When InScO3 (space group P63/mmc) (on the lattice of InAlO3) is calculated with PBE, the static dielectric constant is 15.0.
We ran PBE+U on NaCoNbO4 (space group P4_322) and found that its magnetic moment per atom is 0.00 μB/atom.
When LaAgO2 (space group P-6m2) (under biaxial strain of -1.5% in the (0001) plane) is calculated with PBE, the V/N is 18.0 A^3/atom.
When AlVO2Se2 (space group Cmmm) is calculated with PET-OMat-S (machine-learned potential) (remark: without LO-TO splitting), the top zone-centre optical mode is 802 cm-1.